Simulation summary

r2SCAN with HSE06 band edges predicts that Ag vacancy in Dy3AgGeS7 (space group P63) has a no. of unpaired electrons for defect charge 0 of 1 and a no. of unpaired electrons for defect charge -1 of 0.00.